We ran r²SCAN+rVV10 on one CO2 molecule in bridged organosilica glass (SiCOH) with 25% CH2 and 75% O bridges (simulated as Si32C16O48H32) (at one cell's lowest site, centred 3.02 Å from the nearest atom of the undisturbed glass, closest contact O to H 2.64 Å, at rest) (remark: the glass is a bond-switching model) and found that its maximum guest harmonic frequency in the frozen-host approximation is 2410 cm-1, its 2nd highest harmonic frequency of the guest (host atoms fixed) is 1350 cm-1, its ω_harm of the guest (3rd highest mode, fixed host) is 640 cm-1, its 4th highest harmonic frequency of the guest (host atoms fixed) is 640 cm-1, its 5th highest harmonic frequency of the guest (host atoms fixed) is 90 cm-1 and its 6th highest harmonic frequency of the guest (host atoms fixed) is 70 cm-1.

When one CO2 molecule in hydrogenated amorphous Si network (H12Si108) in which 10% of the atoms are H (at one cell's lowest site, centred 2.53 Å from the nearest atom of the undisturbed glass, closest contact O to H 2.52 Å, at rest) is calculated with r²SCAN+rVV10 (remark: a learned potential made the glass; for the intact gas, which may also react with the glass), the 7th highest harmonic frequency of the guest (host atoms fixed) is 100 cm-1, the 8th highest harmonic frequency of the guest (host atoms fixed) is 90 cm-1 and the 9th highest harmonic frequency of the guest (host atoms fixed) is 70 cm-1.

We ran r²SCAN+rVV10 on one Ar atom in carbon-doped oxide (SiCOH) with one CH3 per Si (amorphous Si22C22O33H66 model) (at one cell's bottleneck, centred 1.78 Å from the nearest atom of the undisturbed glass, closest contact Ar to H 2.56 Å, at the transition state) (remark: the glass is a bond-switching model) and found that its maximum guest harmonic frequency in the frozen-host approximation is 160 cm-1 and its 2nd highest harmonic frequency of the guest (host atoms fixed) is 110 cm-1.

We ran r²SCAN+rVV10 on one Xe atom in phosphosilicate glass (PSG) with P:Si = 1:8 (Si32P4O74 model) (at one cell's bottleneck, in a ring of 9 Si, 1 P and 10 O atoms, centred 2.3 Å from the nearest atom of the undisturbed glass, closest contact Xe to O 2.79 Å, at the transition state) (remark: the glass is a bond-switching model) and found that its maximum guest harmonic frequency in the frozen-host approximation is 160 cm-1 and its 2nd highest harmonic frequency of the guest (host atoms fixed) is 90 cm-1.